S1 Se1 Sn1, 2D form by DFT-PBE => theoretical bandgap 0.96 eV
Au2 O3 [Fdd2], at p = 2 GPa by HSE06@PBE => theoretical bandgap 2.49 eV